bare W(110) facet, reaction Mo(CO)6 → Mo(CO)5* + CO* (dissociative adsorption), 1.13 nm² cell; r2SCAN+rVV10; transition-state interatomic distance of the Mo–C bond broken in the reaction 2.71 angstrom; minimum possible magnitude of the imaginary frequency at the saddle point 122 cm-1